First-principles data

Crystal & Case & Functional & Remark & Result \\
\hline
pristine (100) surface of TiN & reaction [C4H9S]* + MoO2(acac)2 → acac* + [C4H9S]MoO2(acac) (MoO2(acac)2 = bis(acetylacetonato)dioxomolybdenum) at a full inhibitor layer of butanethiol (bound by BuSH → C4H9S* + ½ H2; 5.6 per nm²), in-plane cell area 1.78 nm², pressure of the gas 10 Pa & transition-state theory on rev-vdW-DF2//r²SCAN+rVV10 & not checked against measurements; from a constrained structure, not a true saddle; its electronic state is in doubt; the reference layer relaxed to a lower form; with estimated vibrations & log10 of the rate constant of the reaction from the adsorbed state in s⁻¹ (250 °C) -57.8 \\
Ru(0001), with a quarter layer of O in hcp hollows (2×2) & reaction [C6H6N]H* + Ru(EtCp)2 → [C6H6N]Ru(EtCp)* + EtCpH (Ru(EtCp)2 = bis(ethylcyclopentadienyl)ruthenium) at a full inhibitor layer of aniline (bound by aniline → C6H6N* + ½ H2; 4.0 per nm²), 1.76 nm² cell & r²SCAN+rVV10 & not checked against measurements; from a constrained structure, not a true saddle & transition-state energy (relative to the separated reactants) 4.75 eV; activation barrier (from the adsorbed state) 5.46 eV \\